DFT results

[SevenNet-0 (machine-learned potential)] HZO (space group P21/c): average volume per atom = 13.0 Å3/atom
[PET-MAD-S 1.6 (machine-learned potential)] MoSi4Ti (space group Amm2), +1% biaxial strain in the (001) plane: average volume per atom = 14.0 Å3/atom
[PET-MAD-S 1.6 (machine-learned potential)] HISe2Y2 (space group Pmm2): average volume per atom = 24.9 Å3/atom
[GGA-PBE] Cu2SSe (space group P3m1): DOS within ~0.4 eV of E_F = 0.353 states/eV per atom